Crystal  Symmetry  System  Functional  Remark  Surface energy γ [J/m^2]  expt.
AgCuAl₂(1 0 0)  Imm2  8.7 Å film  PW91  -  1.05  -
HgSnCO(112̄0)  R3m  7.2 Å film  DFT-PBE  -  0.90  -
zincblende AlAs(1 1 0)  F4̄3m  8.1 Å film  DFT-r2SCAN  doubtful: it includes the strain energy of another functional's geometry  0.85  -
Y₄CdAs₄S(112̄0)  R3m  9.0 Å film  DFT (LDA)  doubtful: it includes the strain energy of another functional's geometry  0.73  -
cubic ZrN(1 1 0)  -  8.1 Å film  DFT-PBE  doubtful: it includes the strain energy of another functional's geometry  2.70  -
SnO₂(0001)  P3₂21  10.4 Å film  DFT-PBE  doubtful: it includes the strain energy of another functional's geometry  0.66  -
orthorhombic ZnGeN₂(1 0 0)  -  5.5 Å film  PBE+D3(BJ)  doubtful: it includes the strain energy of another functional's geometry  1.73  -
ordered AlP₀.₆Sb₀.₄(112̄0)  R3m  8.2 Å film  DFT-PBE  -  0.56  -
Mg₂ZnO₃(0 0 1)  Immm  9.1 Å film  WC  doubtful: it includes the strain energy of another functional's geometry  2.32  -
Ta  Im-3m  (001) surface, 8.3 Å film  DFT-PBEsol  -  2.76  Ta (Im-3m): mean surface energy 2.5 J/m² (solid-vapor, at the melting point)
BAlAsSb  R3m  (11-20) surface, 5.8 Å film  DFT-PBEsol  doubtful: it includes the strain energy of another functional's geometry  0.89  -
SnSiO4  C2221  (110) surface, 5.1 Å film  DFT-PBEsol  -  0.38  -
CaMnSi(1 0 0)  P4/nmm  7.8 Å film  MACE-MPA-0 (machine-learned potential)  -  1.03  -
δ′-LiAl3  Pm-3m  (111) surface, 9.3 Å film  MACE-MPA-0 (machine-learned potential)  -  0.62  -
alpha-PbF2  Pnma  (010) surface, 5.8 Å film  MACE-MPA-0 (machine-learned potential)  -  0.33  -
VGeO₄(0 1 0)  Cmmm  12.9 Å film  DFT-PBE  -  0.33  -